Calculated properties

Q: What does PBEsol give for Au2 Ba2 Ga1 Sn1 [Pmc21] (1/1 SL)?
A: The formation energy is -0.66 eV/atom.

Q: What does r2SCAN give for Ca4 Co3 Ir3 Pb2 [R-3m] (1/1 SL)?
A: The density of states within about 0.4 eV of the Fermi level is 0.715 states/eV per atom, the spin polarisation near the Fermi level is -25.80 % and the largest spin moment on one atom is 1.706 μB.